DFT results

According to r2SCAN meta-GGA, monoclinic HfV₂S₄ in C2/m (without spin polarization) has a volume of 16.9 Å³ per atom.

According to HSEsol, AgScSe2 in P-3m1 has a net magnetic moment of 0.00 μB per atom.

According to HSE06+D3, rhombohedral HgTl₂O in R3̄m has a volume of 23.6 Å³ per atom.

According to r2SCAN meta-GGA, tetragonal KLiZrF₆ in P4/nmm has a density of 3.09 g/cm³, an energy above competing phases of 31 meV/atom and a cohesive energy of 5.15 eV/atom.

Experimentally, MoSi2 (I4/mmm) has a density of 6260 kg/m³, or 6.26 g/cm³ (C11b). According to DFT (PBEsol), alpha-MoSi₂ has a density of 6.35 g/cm³ and a states at Fermi level of 0.08 per eV per atom.

In the lab, Co2P (Pnma) shows a formation enthalpy of -196 kJ/mol (298 K). At the DFT (PBE) level, orthorhombic Co₂P in Pnma shows a formation energy of -0.52 eV per atom.

At the DD-r2SCANH with spin-orbit coupling level, cubic Fr₂NaSbCl₆ in Fm3̄m shows a theoretical band gap of 5.08 eV.

According to DFT (PBE), monoclinic CaBeCdP₂ in P2₁/m has a net magnetic moment of 0.00 μB per atom.